Computed values

Task: estimate the r²SCAN result for a regular Hf atom (as a self-trapping site) near the interface of HfO2/SiO2 on Si(001) (model 2) (5.0 Å into the amorphous HfO2 from interface 2, the first interface of SiO2 with HfO2, at a site bonded to 6 O, Fermi level at the VBM of Si) (remark: one site in one model; not checked against measurements).
Answer: E_f(q = 0) relative to the neutral as-built site 0.00 eV

Task: estimate the HSE result for a regular N atom (as a self-trapping site) near the interface of SiO2 on Si3N4 (6.2 Å into the amorphous Si3N4 from interface 2, at a site bonded to 3 Si, Fermi level at the VBM of amorphous Si3N4) (remark: one site in one model; not checked against measurements).
Answer: E_f(q = 0) relative to the neutral as-built site 0.00 eV

Task: estimate the HSE result for a regular Hf atom (as a self-trapping site) near the interface of HfO2/SiO2 on Si0.75Ge0.25(001) strained to Si (0.7 Å into the amorphous SiO2 from interface 2, the first interface of SiO2 with HfO2, at a site bonded to 5 O, Fermi level at the VBM of Si0.75Ge0.25) (remark: one site in one model; not checked against measurements).
Answer: E_f(q = 0) relative to the neutral as-built site 0.00 eV and E_f(q = -1) relative to the neutral as-built site 1.43 eV

Q: What does HISS give for a regular Zn atom (as a self-trapping site) near the interface of amorphous HfO2 on amorphous InGaZn4O7 (4.4 Å into the amorphous InGaZn4O7 from interface 2, at a site bonded to 4 O, Fermi level at the VBM of amorphous InGaZn4O7) (remark: one site in one model; not checked against measurements)?
A: The E_f(q = 0) relative to the neutral as-built site is 0.01 eV.